{"formula": "MgAl₂O(BO₃)₂", "sg": "R3̄c", "xc": "DD-RSH-CAM", "calculated energy by which the lowest direct gap exceeds the band gap with the DD-RSH-CAM functional [eV]": 0.00}
{"formula": "cubic Sr₂Si", "xc": "DD-RSH-CAM with spin-orbit coupling", "calculated energy by which the lowest direct gap exceeds the band gap with the DD-RSH-CAM functional [eV]": 0.00}
{"formula": "calcite-type CdCO₃", "xc": "DD-RSH-CAM with spin-orbit coupling", "calculated energy by which the lowest direct gap exceeds the band gap with the DD-RSH-CAM functional [eV]": 0.85}
{"formula": "RaSr₂SeBr₄", "sg": "I4/mcm", "xc": "DD-RSH-CAM with spin-orbit coupling", "calculated energy by which the lowest direct gap exceeds the band gap with the DD-RSH-CAM functional [eV]": 0.09}
{"formula": "Ca(NH2)2", "sg": "I41/amd", "xc": "DD-RSH-CAM", "calculated energy by which the lowest direct gap exceeds the band gap with the DD-RSH-CAM functional [eV]": 0.18}
{"formula": "MgZnTe2", "sg": "I-42d", "xc": "DD-RSH-CAM with spin-orbit coupling", "calculated energy by which the lowest direct gap exceeds the band gap with the DD-RSH-CAM functional [eV]": 0.00}
{"formula": "Lu₂MoO₄(SeO₃)₂", "sg": "P1̄", "xc": "DD-RSH-CAM with spin-orbit coupling", "calculated energy by which the lowest direct gap exceeds the band gap with the DD-RSH-CAM functional [eV]": 0.11}
{"formula": "Tl₂BaTe₂", "sg": "R3̄m", "xc": "DD-RSH-CAM with spin-orbit coupling", "calculated energy by which the lowest direct gap exceeds the band gap with the DD-RSH-CAM functional [eV]": 0.05}
{"formula": "MgIn2S4", "sg": "Imma", "xc": "DD-RSH-CAM with spin-orbit coupling", "calculated energy by which the lowest direct gap exceeds the band gap with the DD-RSH-CAM functional [eV]": 0.00}
{"formula": "LuBiO₃", "sg": "Pnma", "xc": "DD-RSH-CAM with spin-orbit coupling", "calculated energy by which the lowest direct gap exceeds the band gap with the DD-RSH-CAM functional [eV]": 0.00}
{"formula": "KTl₂BSe₃", "sg": "P2₁/m", "xc": "DD-RSH-CAM with spin-orbit coupling", "calculated energy by which the lowest direct gap exceeds the band gap with the DD-RSH-CAM functional [eV]": 0.00}
{"formula": "MgZnBe2Se4", "sg": "I-4", "xc": "DD-RSH-CAM with spin-orbit coupling", "calculated energy by which the lowest direct gap exceeds the band gap with the DD-RSH-CAM functional [eV]": 0.00}
{"formula": "cubic CdS", "sg": "F4̄3m", "xc": "DD-RSH-CAM with spin-orbit coupling", "calculated energy by which the lowest direct gap exceeds the band gap with the DD-RSH-CAM functional [eV]": 0.00}
{"formula": "BaSrPI", "sg": "R-3m", "xc": "DD-RSH-CAM with spin-orbit coupling", "calculated energy by which the lowest direct gap exceeds the band gap with the DD-RSH-CAM functional [eV]": 0.00}
{"formula": "Zn₂Si₂As₃P", "sg": "C2", "xc": "DD-RSH-CAM with spin-orbit coupling", "calculated energy by which the lowest direct gap exceeds the band gap with the DD-RSH-CAM functional [eV]": 0.00}
{"formula": "K2BaSrSb2", "sg": "P-6m2", "xc": "DD-RSH-CAM with spin-orbit coupling", "calculated energy by which the lowest direct gap exceeds the band gap with the DD-RSH-CAM functional [eV]": 0.11}
{"formula": "TeO₂", "sg": "P3₁21", "xc": "DD-RSH-CAM with spin-orbit coupling", "calculated energy by which the lowest direct gap exceeds the band gap with the DD-RSH-CAM functional [eV]": 0.14}
{"formula": "RbNaCdTe2", "sg": "I-4m2", "xc": "DD-RSH-CAM with spin-orbit coupling", "calculated energy by which the lowest direct gap exceeds the band gap with the DD-RSH-CAM functional [eV]": 0.00}
{"formula": "1T-SnSe₂", "xc": "DD-RSH-CAM with spin-orbit coupling", "calculated energy by which the lowest direct gap exceeds the band gap with the DD-RSH-CAM functional [eV]": 0.63}
{"formula": "LiBePO₄", "sg": "I4̄", "xc": "DD-RSH-CAM", "calculated energy by which the lowest direct gap exceeds the band gap with the DD-RSH-CAM functional [eV]": 0.48}
{"formula": "Tl₂InBr₃", "sg": "P3̄m1", "xc": "DD-RSH-CAM with spin-orbit coupling", "calculated energy by which the lowest direct gap exceeds the band gap with the DD-RSH-CAM functional [eV]": 0.30}
{"formula": "Ba₂Si", "sg": "Pnma", "xc": "DD-RSH-CAM with spin-orbit coupling", "calculated energy by which the lowest direct gap exceeds the band gap with the DD-RSH-CAM functional [eV]": 0.00}
{"formula": "calcite-type GaBO3", "sg": "R-3c", "xc": "DD-RSH-CAM with spin-orbit coupling", "calculated energy by which the lowest direct gap exceeds the band gap with the DD-RSH-CAM functional [eV]": 0.00}
{"formula": "InTeCl", "sg": "P2₁/c", "xc": "DD-RSH-CAM with spin-orbit coupling", "calculated energy by which the lowest direct gap exceeds the band gap with the DD-RSH-CAM functional [eV]": 0.00}